Formula & Symmetry & System & Method & Result \\
\hline
ordered Sn$_{0.5}$Ge$_{0.25}$Si$_{0.25}$ & No. 115 & - & PET-MAD-S 1.6 (machine-learned potential) & elastic constant C$_{44}$ 32.07 GPa; ν$_{H}$ 0.305; H$_{V}$ (empirical estimate) 3.665 GPa; polycrystalline longitudinal sound velocity 4.165 km s⁻¹; v$_{t}$ (polycrystal) 2.207 km s⁻¹; Debye temperature (elastic) 241.3 K \\
Nb$_{3}$O$_{7}$F & No. 65 & - & PW91 & mean atomic volume 12 A^3/atom \\
MoS2 & - & sheet & revPBE & ionization potential (IP) 5.9 eV \\
SnSb$_{2}$Te$_{4}$ & - & 2D slab, isotropic in-plane strain of -1.5% & HSE06@PBE & computed band gap 0.8 eV \\
Y$_{3}$Sc$_{2}$GaN$_{6}$ & No. 156 & - & GLLB-SC & CBM effective mass 0.36 m_0 \\
Ta$_{2}$W$_{3}$ & No. 69 & +2% uniaxial strain parallel to [100] & PET-OMat-S (machine-learned potential) & mean atomic volume 17 A^3/atom \\
B3 AlP & - & ε$_{biax}$ = -0.8% in the (001) plane & PBE+D3(BJ) & harmonic average of the effective mass of holes over crystal directions 0.378 m_0; E$_{strain}$ 1.048 meV atom⁻¹; mean in-plane stress σ$_{∥}$ (positive = tensile) -1.056 GPa \\
Co3Fe2 & C2/m & - & PBEsol & mean Fe-site bond distance (CN = 12) 2.479 Å \\